Simulation summary

Compound	Case	Method	Remark	Isotropic HFCC for ¹³C [MHz]	Dipolar part of the ¹³C hyperfine interaction, (A∥ − A$_{iso}$)/2 [MHz]
cubic diamond (C)	F on a lattice site (F$_{C}$), charge +2, spin 1/2, about C3v symmetry, nucleus: C with 4 C at 1.53 to 1.55 Å, 2.53 Å from the atom with the most spin, mean of 3 alike, the higher in isotropic coupling's size of 2 such	r2SCAN on HSE06 geometries	in a test radical the isotropic part was over 25% off the all-electron value	11.8	1.05